Simulation summary

crystal	symmetry	theory	result
BaAgMgF7	P21/c	r²SCAN	electron density of states mass 20 m_e; effective density of conduction states at 300 K 2.2e+21 per cm³; distance to the next conduction band of its spin 0.00 eV; hole density of states mass 27 m_e; effective density of valence states at 300 K 3.6e+21 per cm³; distance to the next valence band of its spin 0.00 eV
HfPdAuIn	F-43m	r²SCAN	volume 18.3 Å³/atom
Ti6AlSn	P-6m2	r²SCAN	mean Bader basin volume (Ti) 14.7 Å³; mean Bader basin volume (Al) 22.1 Å³; mean Bader basin volume (Sn) 27.8 Å³
LaNb6Sn6	Immm	r²SCAN	interband ε2 (3 eV) 16; interband ε2 (5 eV) 13
LaAg8Al4	I4/mmm	r²SCAN	shear modulus 30.6 GPa; Young's modulus 83.0 GPa; Poisson ratio 0.36; density 7.83 g/cm³; hydrostatic bulk modulus 96.5 GPa; universal anisotropy index 1.3
Y6TeO12	R-3	r²SCAN	electrons per atom (filled shells, O 2p) 5.0; band centre from the valence band top (filled shells, O 2p) -1.75 eV
K2CaP2O7	P21/c	r2SCAN+SOC	valence spin splitting 0.00 meV; valence spin splitting coefficient α 0.00 eV Å; conduction spin splitting 0.00 meV; conduction spin splitting coefficient α 0.00 eV Å
C13H16O2	P21	r2SCAN+rVV10	mean Bader basin volume (C) 8.2 Å³; mean Bader basin volume (H) 6.8 Å³; mean Bader basin volume (O) 16.6 Å³
K3BS3	P21/c	r2SCAN+rVV10 shifted to the HSE06 gap	refractive index at 589 nm (at 19° from a) 1.88; refractive index at 589 nm (along b) 1.91; refractive index at 589 nm (at 44° from c) 2.00
Bi5O7F	P-1	HSE06	calculated least direct gap 3.79 eV; calculated band gap with spin-orbit coupling 3.48 eV; calculated least direct gap with spin-orbit coupling 3.58 eV
Sr3Sn13	Amm2	r²SCAN	electrons per atom (filled shells, Sn 5s) 1.7; band centre from the Fermi level (filled shells, Sn 5s) -6.74 eV; electrons per atom (filled shells, Sn 5p) 2.6; band centre from the Fermi level (filled shells, Sn 5p) -2.76 eV
SrCa2Ni9	R-3m	r²SCAN	resistivity times mean free path along worst axis 20.2 ×10⁻¹⁶ Ω m²; spin polarisation of current 17 %
Hf3Fe2Pd	P4/mmm	r²SCAN	mean Bader charge (Hf) 1.33 e; mean Bader charge (Fe) -1.28 e; mean Bader charge (Pd) -1.44 e
RhCuAl2	Cmme	r²SCAN	mean Bader charge (Rh) -2.88 e; mean Bader charge (Cu) -0.82 e; mean Bader charge (Al) 1.85 e
Ir3Pt	R-3m	r²SCAN	reflectance (450 nm) 75 %; reflectance (550 nm) 75 %; reflectance (633 nm) 77 %; reflectance (650 nm) 77 %
SrAgP2O7	P21/c	r²SCAN	bulk over shear modulus 2.06; longitudinal sound speed 4.97 km/s; transverse sound speed 2.70 km/s; mean sound speed 3.01 km/s; Debye temperature 378 K; minimum lattice thermal conductivity 1.0 W/(m K)